Calculated properties

An O atom (bonded to 2 Ga and 1 Zn; to 1 In, 2 Ga and 1 Zn without the defect; 3.34 Å from the defect) at interstitial H (charge +1; as a hydroxyl; nearest metals Ga at 2.4 Å, Ga at 2.4 Å, In at 2.9 Å, In at 3.1 Å and Ga at 3.1 Å) in amorphous mixed oxide of indium, gallium and zinc in the atomic proportions 2:2:1 was studied in r2SCAN (remark: not checked against measurements; a learned potential made the glass; without the cell's charged background, about 0.2 eV higher per unit of positive charge; with the core hole its sign may differ), where its initial-state O 1s binding-energy shift (relative to its element's mean in the defect-free film) equals 0.63 eV and its initial-state O 1s binding-energy shift (relative to the same atom without the defect) equals 0.06 eV.